Calculated properties

V6Si5 (Ibam), (101) surface; r2SCAN; work function: 4.28 eV
VAl5(11-20) surface (P6322, no. 182); r2SCAN; work function: 4.19 eV
ZrNbN2 (P63/mmc), (10-10) surface; r2SCAN; work function: 3.26 eV
Ag5Se3(010) surface (P-1, no. 2); r2SCAN; work function: 5.43 eV